Computed values

compound & system & functional & remark & ¹⁷O C_Q [MHz] & asymmetry parameter of the nuclear quadrupole interaction \\
\hline
amorphous InGaZnO4 of low density (5.24 g/cm³) & O atom (bonded to 2 Ga and 1 Zn; to 1 In, 1 Ga and 1 Zn without the defect; 3.00 Å from the defect) at interstitial H (charge -1; as a hydroxyl; nearest metals Zn at 2.6 Å, In at 2.7 Å, In at 2.7 Å, Ga at 3.0 Å and Ga at 3.3 Å) & r2SCAN meta-GGA & such values missed their lab check; a learned potential made the glass; metals trap two of the electrons, and in HSE06 such forms are almost never as stable as charge +1; includes a lasting rearrangement of the glass & 6.22 & 0.64 \\